Computed values

We ran r2SCAN on SnMoSe4 in P-6m2 (remark: doubtful: it includes the strain energy of another functional's geometry) and found that its formation energy is -0.32 eV per atom.

When NY in P-6m2 is calculated with PBEsol, the formation energy is -1.41 eV per atom. Experiment gives NY (cubic, Fm-3m) a formation enthalpy of -299.2 kJ/mol, or -1.551 eV/atom (298 K).

When BaPd2PSb in P4mm is calculated with MACE-MPA-0 (machine-learned potential), the formation energy is -0.76 eV per atom.

When Al2CoFe in Fm-3m is calculated with MACE-MPA-0 (machine-learned potential), the formation energy is -0.47 eV per atom.

We ran PET-MAD-S 1.6 (machine-learned potential) on AlGa2N3 in P3m1 and found that its formation energy is -0.99 eV per atom.

We ran r2SCAN+rVV10 on In2SeTe in R3m and found that its formation energy is -0.53 eV per atom.

We ran PBE on AlGaInN3 in Cm and found that its formation energy is -0.48 eV per atom.

We ran LDA on Ag2H8ScY in I-4 (remark: doubtful: it includes the strain energy of another functional's geometry) and found that its formation energy is -0.36 eV per atom.

We ran MACE-MPA-0 (machine-learned potential) on Au2Se4SnZn in I-42m and found that its formation energy is -0.25 eV per atom.

We ran LDA on CaCl8Li6 in Fm-3m and found that its formation energy is -2.12 eV per atom.

We ran LAK on TaSiC2 in P63mc (remark: doubtful: it includes the strain energy of another functional's geometry) and found that its formation energy is 0.04 eV per atom.

We ran PBEsol on GeSSe in Pc and found that its formation energy is -0.28 eV per atom.

We ran PBE on Ge5Si2Sn in Cm and found that its formation energy is 0.04 eV per atom.

When MoSe8W3 in Pmm2 is calculated with MACE-MPA-0+D3(BJ) (machine-learned potential), the formation energy is -0.63 eV per atom.

When KLaO6Zr2 in P4/mmm is calculated with SevenNet-0 (machine-learned potential), the formation energy is -3.17 eV per atom.

When InGa3P4 in P-4m2 is calculated with PBE+D3(BJ) (remark: doubtful: it includes the strain energy of another functional's geometry), the formation energy is -0.32 eV per atom.

When Cl8ScV in P2 is calculated with SevenNet-l3i5+D3(BJ) (machine-learned potential), the formation energy is -1.49 eV per atom.

When ZrTa2Nb3N6 in Cm is calculated with PBEsol, the formation energy is -1.39 eV per atom.

We ran PBE on Cd4Se3Te in Cm (remark: doubtful: it includes the strain energy of another functional's geometry) and found that its formation energy is -0.55 eV per atom.

We ran SevenNet-0 (machine-learned potential) on Co4Fe2GeIn in R-3m and found that its formation energy is -0.11 eV per atom.

We ran LDA on Al8EuSc in C2/m and found that its formation energy is -0.21 eV per atom.

We ran LDA on Pt2GeSi in Pmn21 and found that its formation energy is -0.57 eV per atom.

When Pt5Th in P6/mmm is calculated with PET-OMat-S (machine-learned potential), the formation energy is -0.83 eV per atom.

When CoNi6Pt in Pmm2 is calculated with LDA (remark: doubtful: it includes the strain energy of another functional's geometry), the formation energy is 0.01 eV per atom.

We ran LDA on GaInN2 in R-3m and found that its formation energy is -0.13 eV per atom.

We ran PBEsol on Ga2S4Sr in Cccm and found that its formation energy is -1.20 eV per atom.

We ran LAK on Ba2TiSnO6 in P4/mmm (remark: doubtful: it includes the strain energy of another functional's geometry) and found that its formation energy is -2.93 eV per atom.

When y-O7Si2Y2 is calculated with r2SCAN, the formation energy is -3.51 eV per atom.

We ran PBEsol on RuMoN2 in P-3m1 and found that its formation energy is -0.04 eV per atom.

We ran PBE on Ba2O6SnTa in P4/mmm and found that its formation energy is -2.57 eV per atom.

We ran WC on MnNiSb in I-4m2 (remark: not the ground state; doubtful: it includes the strain energy of another functional's geometry) and found that its formation energy is -0.10 eV per atom.

When SnTe4W in P3m1 is calculated with vdW-DF-cx (remark: doubtful: it includes the strain energy of another functional's geometry), the formation energy is 0.14 eV per atom.